r²SCAN run on Pb2InNbO6 in P4/mmm, tetragonal finished: calculated VBM–CBM gap = 1.31 eV
PBE0 run on rock-salt PbTe in Fm-3m finished: calculated VBM–CBM gap = 1.78 eV; vs experiment: band gap 0.29 eV (bulk)
GGA-PBE run on Cs2LiAlH6 in Fm-3m, cubic finished: calculated VBM–CBM gap = 2.29 eV
HSE06@PBE run on WMoS3Se in Cm, monoclinic, +3% biaxial strain in the (100) plane, other dimensions held finished: calculated VBM–CBM gap = 0.79 eV